At the r2SCAN+rVV10 level, NiSSe (#156) shows an electrons per atom (filled shells, Ni 3d) of 8.5, a band centre from the Fermi level (filled shells, Ni 3d) of -3.05 eV, an electrons per atom (filled shells, Se 4p) of 4.2, a band centre from the Fermi level (filled shells, Se 4p) of -3.94 eV, an electrons per atom (filled shells, S 3p) of 4.5 and a band centre from the Fermi level (filled shells, S 3p) of -3.96 eV. According to r2SCAN, NiSn2Ta6 (#189) has an electrons per atom (filled shells, Sn 5p) of 3.0 and a band centre from the Fermi level (filled shells, Sn 5p) of -3.82 eV. At the r2SCAN level, Na4Np3TiS8 (R-3m) shows an electrons per atom (filled shells, Np 6d) of 2.0, an electrons per atom (filled shells, Np 5f) of 4.2, a band centre from the Fermi level (filled shells, Np 5f) of -0.77 eV, an electrons per atom (filled shells, Ti 3d) of 2.6, a band centre from the Fermi level (filled shells, Ti 3d) of -2.41 eV and an electrons per atom (filled shells, S 3p) of 4.8. According to r2SCAN+U, Cu3F12K2Rh (#2) has an electrons per atom (filled shells, F 2p) of 5.7 and a band centre from the valence band top (filled shells, F 2p) of -3.71 eV. According to r2SCAN+rVV10, ClI2NbO (#5) has an electrons per atom (filled shells, Cl 3p) of 5.4 and a band centre from the valence band top (filled shells, Cl 3p) of -3.23 eV. According to r2SCAN+U, NpO12Tl2U3 (#166) has an electrons per atom (filled shells, O 2p) of 4.5 and a band centre from the valence band top (filled shells, O 2p) of -2.83 eV. At the r2SCAN level, FLa3O8Si2 (#15) shows an electrons per atom (filled shells, O 2p) of 4.9, a band centre from the valence band top (filled shells, O 2p) of -1.99 eV, an electrons per atom (filled shells, F 2p) of 5.6 and a band centre from the valence band top (filled shells, F 2p) of -2.99 eV. According to r2SCAN, Bi6O20SrV4 (#2) has an electrons per atom (filled shells, Bi 6s) of 1.8, a band centre from the valence band top (filled shells, Bi 6s) of -7.91 eV, an electrons per atom (filled shells, Bi 6p) of 1.3, a band centre from the valence band top (filled shells, Bi 6p) of -3.54 eV, an electrons per atom (filled shells, V 3d) of 3.0 and a band centre from the valence band top (filled shells, V 3d) of -3.33 eV. At the r2SCAN level, Fe6HfZn6 (#71) shows an electrons per atom (filled shells, Hf 5d) of 3.4, a band centre from the Fermi level (filled shells, Hf 5d) of -2.22 eV, an electrons per atom (filled shells, Fe 3d) of 6.9, a band centre from the Fermi level (filled shells, Fe 3d) of -2.38 eV, an electrons per atom (filled shells, Zn 3d) of 10 and a band centre from the Fermi level (filled shells, Zn 3d) of -7.36 eV. According to r2SCAN+rVV10, AuBaBi2 (#63) has an electrons per atom (filled shells, Ba 5p) of 6.0, a band centre from the Fermi level (filled shells, Ba 5p) of -14.21 eV, an electrons per atom (filled shells, Au 5d) of 9.7, a band centre from the Fermi level (filled shells, Au 5d) of -4.78 eV, an electrons per atom (filled shells, Bi 6s) of 1.9 and a band centre from the Fermi level (filled shells, Bi 6s) of -11.06 eV. According to r2SCAN, B5Ir2Mo2Pt (#44) has an electrons per atom (filled shells, B 2p) of 2.4 and a band centre from the Fermi level (filled shells, B 2p) of -5.20 eV. According to r2SCAN, Be3Cd4O12SeSi3 (#218) has an electrons per atom (filled shells, Se 4p) of 5.1 and a band centre from the valence band top (filled shells, Se 4p) of -0.77 eV. At the r2SCAN level, Ba2CuGa5 (Cmcm) shows an electrons per atom (filled shells, Ga 4p) of 2.4 and a band centre from the Fermi level (filled shells, Ga 4p) of -2.50 eV. At the r2SCAN level, sarrabusite (Cl4CuO12Pb5Se4) shows an electrons per atom (filled shells, Pb 6s) of 1.9, a band centre from the valence band top (filled shells, Pb 6s) of -5.84 eV, an electrons per atom (filled shells, Pb 6p) of 0.9, a band centre from the valence band top (filled shells, Pb 6p) of -3.39 eV, an electrons per atom (filled shells, Cu 3d) of 9.2 and a band centre from the valence band top (filled shells, Cu 3d) of -2.18 eV. At the r2SCAN level, PtRu3Si4Y2 (#115) shows an electrons per atom (filled shells, Y 4d) of 2.0, a band centre from the Fermi level (filled shells, Y 4d) of -2.86 eV, an electrons per atom (filled shells, Ru 4d) of 7.5, a band centre from the Fermi level (filled shells, Ru 4d) of -2.63 eV, an electrons per atom (filled shells, Pt 5d) of 8.9 and a band centre from the Fermi level (filled shells, Pt 5d) of -4.83 eV. According to r2SCAN, CuRh3Y2 (#166) has an electrons per atom (filled shells, Y 4d) of 2.1, a band centre from the Fermi level (filled shells, Y 4d) of -2.56 eV, an electrons per atom (filled shells, Rh 4d) of 8.4, a band centre from the Fermi level (filled shells, Rh 4d) of -2.47 eV, an electrons per atom (filled shells, Cu 3d) of 9.6 and a band centre from the Fermi level (filled shells, Cu 3d) of -3.14 eV. According to r2SCAN, Sr3Ag3Sn8 (C2/m) has an electrons per atom (filled shells, Ag 4d) of 9.8, a band centre from the Fermi level (filled shells, Ag 4d) of -5.19 eV, an electrons per atom (filled shells, Sn 5s) of 1.6, a band centre from the Fermi level (filled shells, Sn 5s) of -7.23 eV, an electrons per atom (filled shells, Sn 5p) of 2.9 and a band centre from the Fermi level (filled shells, Sn 5p) of -2.93 eV. At the r2SCAN level, Nb4GeB2P (P-6m2) shows an electrons per atom (filled shells, Nb 4d) of 4.2, a band centre from the Fermi level (filled shells, Nb 4d) of -2.96 eV, an electrons per atom (filled shells, Ge 4s) of 1.4, a band centre from the Fermi level (filled shells, Ge 4s) of -8.81 eV, an electrons per atom (filled shells, Ge 4p) of 2.7 and a band centre from the Fermi level (filled shells, Ge 4p) of -2.96 eV. According to r2SCAN, Ca3P2Pd7 (#65) has an electrons per atom (filled shells, Pd 4d) of 9.4, a band centre from the Fermi level (filled shells, Pd 4d) of -3.19 eV, an electrons per atom (filled shells, P 3p) of 3.8 and a band centre from the Fermi level (filled shells, P 3p) of -4.56 eV. According to r2SCAN, V2Mo2C3 (C2/m) has an electrons per atom (filled shells, V 3d) of 3.8, a band centre from the Fermi level (filled shells, V 3d) of -3.45 eV, an electrons per atom (filled shells, Mo 4d) of 5.1, a band centre from the Fermi level (filled shells, Mo 4d) of -3.80 eV, an electrons per atom (filled shells, C 2p) of 3.2 and a band centre from the Fermi level (filled shells, C 2p) of -5.19 eV. According to r2SCAN+U, Fe3LaO9Sr2 (#164) has an electrons per atom (filled shells, La 5d) of 1.1, a band centre from the valence band top (filled shells, La 5d) of -2.92 eV, an electrons per atom (filled shells, La 4f) of 0.2, a band centre from the valence band top (filled shells, La 4f) of -1.98 eV, an electrons per atom (filled shells, Fe 3d) of 5.6 and a band centre from the valence band top (filled shells, Fe 3d) of -5.66 eV. According to r2SCAN+rVV10, RbAgScCl6 (C2) has an electrons per atom (filled shells, Rb 4p) of 6.0, a band centre from the valence band top (filled shells, Rb 4p) of -9.05 eV, an electrons per atom (filled shells, Ag 4d) of 9.5, a band centre from the valence band top (filled shells, Ag 4d) of -3.10 eV, an electrons per atom (filled shells, Sc 3d) of 1.5 and an electrons per atom (filled shells, Cl 3p) of 5.5. According to r2SCAN+U, Mn3O24P6V (#146) has an electrons per atom (filled shells, O 2p) of 4.9 and a band centre from the Fermi level (filled shells, O 2p) of -2.95 eV. At the r2SCAN+rVV10 level, Sn4BiSb5 (I4/mmm) shows an electrons per atom (filled shells, Sn 5s) of 1.6, a band centre from the Fermi level (filled shells, Sn 5s) of -6.89 eV, an electrons per atom (filled shells, Sn 5p) of 2.3, a band centre from the Fermi level (filled shells, Sn 5p) of -3.45 eV, an electrons per atom (filled shells, Bi 6s) of 1.9 and a band centre from the Fermi level (filled shells, Bi 6s) of -11.11 eV. At the r2SCAN level, CuLa2Sn2 (#12) shows an electrons per atom (filled shells, Sn 5s) of 1.4, a band centre from the Fermi level (filled shells, Sn 5s) of -7.56 eV, an electrons per atom (filled shells, Sn 5p) of 2.9 and a band centre from the Fermi level (filled shells, Sn 5p) of -2.29 eV. At the r2SCAN level, Ac2KNbO6 (#12) shows an electrons per atom (filled shells, Nb 4d) of 2.6, a band centre from the valence band top (filled shells, Nb 4d) of -3.15 eV, an electrons per atom (filled shells, O 2p) of 4.8 and a band centre from the valence band top (filled shells, O 2p) of -1.64 eV. According to r2SCAN+U, BiCuF6 (R-3) has an electrons per atom (filled shells, Bi 6s) of 1.8, a band centre from the valence band top (filled shells, Bi 6s) of -7.15 eV, an electrons per atom (filled shells, Bi 6p) of 0.9, a band centre from the valence band top (filled shells, Bi 6p) of -4.15 eV, an electrons per atom (filled shells, Cu 3d) of 8.7 and a band centre from the valence band top (filled shells, Cu 3d) of -5.41 eV. At the r2SCAN+rVV10 level, AgBiP2Se6 (#148) shows an electrons per atom (filled shells, Se 4p) of 4.4 and a band centre from the valence band top (filled shells, Se 4p) of -2.67 eV. At the r2SCAN+rVV10 level, AuCo2Se12Ta4 (#12) shows an electrons per atom (filled shells, Co 3d) of 7.8, a band centre from the Fermi level (filled shells, Co 3d) of -2.24 eV, an electrons per atom (filled shells, Au 5d) of 9.3, a band centre from the Fermi level (filled shells, Au 5d) of -5.72 eV, an electrons per atom (filled shells, Ta 5d) of 3.9 and an electrons per atom (filled shells, Se 4p) of 4.3. According to r2SCAN, InLaPdZn2 (#44) has an electrons per atom (filled shells, Zn 3d) of 10, a band centre from the Fermi level (filled shells, Zn 3d) of -7.34 eV, an electrons per atom (filled shells, In 5s) of 1.4, a band centre from the Fermi level (filled shells, In 5s) of -5.75 eV, an electrons per atom (filled shells, In 5p) of 2.7 and a band centre from the Fermi level (filled shells, In 5p) of -2.67 eV. At the r2SCAN level, YRu2SiP (I4mm) shows an electrons per atom (filled shells, P 3p) of 3.4 and a band centre from the Fermi level (filled shells, P 3p) of -5.05 eV. According to r2SCAN+rVV10, Bi5GePt3 (#157) has an electrons per atom (filled shells, Pt 5d) of 9.0, a band centre from the Fermi level (filled shells, Pt 5d) of -3.76 eV, an electrons per atom (filled shells, Ge 4s) of 1.7, a band centre from the Fermi level (filled shells, Ge 4s) of -8.04 eV, an electrons per atom (filled shells, Ge 4p) of 2.6 and a band centre from the Fermi level (filled shells, Ge 4p) of -3.10 eV.